First-principles data

According to HSE06+D3, ordered SnS$_{1.2}$Se$_{0.8}$ [C2/m] has a lattice parameter a of 14.04 Å, a b-axis length of 3.717 Å, a cell parameter along the c axis of 14.23 Å, a density of 4.927 g/cm3, a mean nearest-neighbor separation of 2.591 Å and a β (conventional cell) of 91.74 degrees.
According to DFT-r2SCAN, Cu at the Pt position in Mg$_{4}$Pt$_{2}$PdAu [R$\bar{3}$m] (1 in 8) has a lattice parameter a of 4.490 Å, a cell parameter along the c axis of 22.00 Å, an average bond length at the dopant site (8 nearest neighbors) of 2.767 Å and a change in average atomic volume of -0.051 %.
According to DFT-r2SCAN, Zr substituting for Nb (4-fold site) in KNb3O8 [P21/m] (1 in 12) has a lattice parameter a of 3.821 Å, a b-axis length of 8.949 Å, a cell parameter along the c axis of 10.86 Å, an average bond length at the dopant site (4 nearest neighbors) of 2.006 Å and a change in average atomic volume of 0.717 %.
According to DFT-PBEsol, Cu2ZnSiS2Se2 [C2] has a lattice parameter a of 11.89 Å, a b-axis length of 5.339 Å and a cell parameter along the c axis of 5.351 Å.
According to DFT-r2SCAN, Pt at the Pd position (site 2 of 3) in IrPd$_{5}$ [P$\bar{6}$m2] (1 in 45) has a lattice parameter a of 2.743 Å, a cell parameter along the c axis of 13.65 Å, an average bond length at the dopant site (12 nearest neighbors) of 2.769 Å and a change in average atomic volume of 0.030 %.
At the DFT-r2SCAN level, Fe2CoPt [I-4m2] shows a lattice parameter a of 3.635 Å and a cell parameter along the c axis of 7.718 Å.
At the DFT-r2SCAN level, ordered Si$_{0.5}$Sn$_{0.5}$ [C2] shows a lattice parameter a of 13.21 Å, a b-axis length of 5.988 Å and a cell parameter along the c axis of 9.420 Å.
According to DFT-r2SCAN, Ta substituting for V in Hf2VIn [P4/mmm] (1 in 8) has a lattice parameter a of 3.407 Å, a cell parameter along the c axis of 6.835 Å, an average bond length at the dopant site (8 nearest neighbors) of 2.897 Å and a change in average atomic volume of 0.809 %.
According to DFT-r2SCAN, RhNiZn2 [P4/mmm] has a lattice parameter a of 4.076 Å and a cell parameter along the c axis of 3.013 Å.
According to DFT-PBEsol, Cs2 S4 U1 [I4/mmm] has a lattice parameter a of 5.162 Å and a cell parameter along the c axis of 17.09 Å.
In the lab, V2AlC (P63/mmc) shows a = 2.91, c = 13.19 Å (MAX phase). According to DFT-r2SCAN, 211 MAX phase V$_{2}$AlC has a lattice parameter a of 2.883 Å and a cell parameter along the c axis of 13.12 Å.
According to DFT-PBEsol, Co substituting for Mn (14-fold site) in TiMn3Ir2Al2 [P-4m2] (1 in 12) (remark: doubtful) has a lattice parameter a of 4.164 Å, a cell parameter along the c axis of 5.900 Å, an average bond length at the dopant site (14 nearest neighbors) of 2.721 Å and a change in average atomic volume of -0.317 %.